Calculated properties

Calculations on Pt5Au [P4/mmm] (-2.4% biaxial strain in the (001) plane) with WC yield a density of states within about 0.2 eV of the Fermi energy of 1.421 states/eV per atom.
Calculations on CsSbN [C2/m] with DFT-r2SCAN yield a unit-cell edge length a of 9.051 Å, a lattice parameter b of 5.224 Å, a lattice constant c of 9.644 Å, a ρ$_{calc}$ of 4.049 g/cm³, a mean nearest-neighbor separation of 2.481 Å and a mean Sb–neighbor distance (3 nearest neighbors) of 3.017 Å.
With PBEsol+D3, we obtain for N2S3O [Cc] an atomic volume of 16.1 A^3/atom.
Calculations on CsRb$_2$Bi$_3$Te$_2$SSe$_3$ [Cm] with r2SCAN+D3(BJ)-ATM (remark: doubtful: it includes the strain energy of another functional's geometry) yield a formation enthalpy of -0.85 eV per atom.
Calculations on LaRuRh [Imma] with DFT-PBEsol yield a lowest optical phonon frequency at Γ (imaginary shown as negative) of 76.13 cm⁻¹.
With DFT-r2SCAN, we obtain for Au$_3$Ag [P-6m2] a density of states within about 0.2 eV of the Fermi energy of 0.273 states/eV per atom, a Fermi-surface average of v$_F$ of 13.37 10⁵ m/s, an intraband plasma frequency ω$_p$ (isotropic average) of 8.693 eV, an unscreened plasma energy in the basal plane of 9.220 eV, a c-axis Drude plasma frequency of 7.528 eV and a product of resistivity and electron mean free path, averaged over directions of 8.963 10⁻¹⁶ Ω m².
With PET-OMAD-S (machine-learned potential), we obtain for Sc$_3$As$_2$S [P-3m1] (remark: without LO-TO splitting) a maximum zone-center phonon frequency (no LO-TO splitting) of 311 cm⁻¹.
Calculations on rhombohedral MoS$_2$ (ε_[1-100] = +1%, uniaxial) with LDA+SOC yield a calculated band gap of 0.66 eV.